r2SCAN run on Sb3Sc4Te (Cmmm) finished: average volume per atom = 26 Å3/atom
TASK run on Hf2In5 (P4/mbm), (1 0 0) facet, 15.3 Å film finished: D(E) averaged from about 0.2 eV below to about 0.2 eV above E_F = 0.589 states/eV per atom
MACE-MPA-0 (machine-learned potential) run on Co2Pd3Ni (Cm), Ga substituting for Ni, 1 in 6 finished: energy of substitution = -1.2 eV
vdW-DF3-opt2 run on BrHf15Te11 (Cm) finished: D(E) averaged from about 0.4 eV below to about 0.4 eV above E_F = 0.560 states/eV per atom
PBEsol+DMFT run on CrIrSiV (F-43m) finished: largest persistent d-electron local moment in the paramagnet = 0.179 μ_B, largest instantaneous d-shell magnetic moment = 1.832 μ_B, m*/m_band = 1.210
r2SCAN+rVV10 run on MoNi4Ru6Ta5 (Fmm2) (remark: doubtful: it includes the strain energy of another functional's geometry) finished: ΔE_mix vs. P4mm Ru3Mo3Ni2 and P4mm Ru3Ta3Ni2 = -22.88 meV per atom
r2SCAN run on Sc5RuAu4 (P4/mmm) finished: average volume per atom = 19 Å3/atom
SevenNet-l3i5 (machine-learned potential) run on Hf4C2AsS (P-6m2) finished: elastic stiffness c44 = 92.96 GPa, Poisson's ratio (Voigt–Reuss–Hill average) = 0.296, longitudinal sound velocity v_l (polycrystalline) = 4.902 km s⁻¹, transverse elastic wave velocity in the polycrystal = 2.638 km s⁻¹, Debye temperature from elastic constants = 351.8 K
vdW-DF run on Bi5HfLa3 (P63/mcm) finished: D(E) averaged from about 0.4 eV below to about 0.4 eV above E_F = 0.332 states/eV per atom
r2SCAN+rVV10 run on Ni3PdSe6 (R3), neutral interstitial palladium, 30-atom cell, from the pure elements finished: formation energy E_f = 0.0 eV
HSE06 run on As3La8Se5 (R-3m), tellurium dopant on a selenium site (site 1 of 3), 1 in 10 finished: energy of substitution = 1.0 eV
PBEsol+DMFT run on Co2Fe2Pd (I4/mmm), (1 0 1) facet, 10.9 Å film finished: largest persistent d-electron local moment in the paramagnet = 2.734 μ_B, largest instantaneous d-shell magnetic moment = 2.894 μ_B
r2SCAN run on TiAuAl (P-6m2), (11-20) surface, 6.5 Å film finished: D(E) averaged from about 0.2 eV below to about 0.2 eV above E_F = 1.039 states/eV per atom
r2SCAN run on CaIrY, (110) thin film, about 7 Å thick, with Mg for the outermost Ca finished: vacuum work function = 3.4 eV
PBEsol run on GaMg4Sn (P4/mmm) finished: bulk modulus K = 43 GPa
HISS run on Sn2TmZn (P4/nmm) finished: computed E_g = 0.0 eV